DFT results

When the gas-phase ligand-exchange reaction WF6 + Zn(C2H5)2 → W(C2H5)F5 + Zn(C2H5)F is calculated with ωB97X-D3(BJ), the length of the newly formed W–C bond in the first product is 2.11 Å, the MBO(W–C) for the new bond in the first product is 1.07, the Hirshfeld partial charge on the W atom of the first product is 0.92 e, the r_Zn–F (new bond in product 2) is 1.76 Å, the Mayer bond order of the new Zn-F bond in the second product is 0.79 and the Hirshfeld charge on Zn in the second product is 0.56 e.

We ran ωB97X-D3(BJ) on gaseous WEtF5⁻ (doublet, anion of: ethylpentafluorotungsten) and found that its centre-to-ligand W–C distance is 2.168 Å, its shortest W–F bond length (central atom to ligand) is 1.877 Å, its largest W–F separation between centre and ligand is 1.971 Å, its narrowest C–W–F angle is 83 degrees, its largest carbon–tungsten–fluorine bond angle is 168 degrees and its min ∠F-W-F is 85 degrees.

We ran ωB97X-D3(BJ) on the transition state of the gas-phase silylation WH2Cp2 + SiH4 → WH2(SiH3)Cp + CpH (triplet path) and found that its r(W–C) for the bond being broken is 2.26 Å, its Mayer bond order (MBO) of the W–C bond being broken is 1.18, its r(H–Si) for the bond being broken is 1.94 Å, its Mayer bond order (MBO) of the H–Si bond being broken is 0.22, its forming W–Si bond length is 2.51 Å and its Mayer's bond order for the nascent tungsten-silicon bond is 0.84.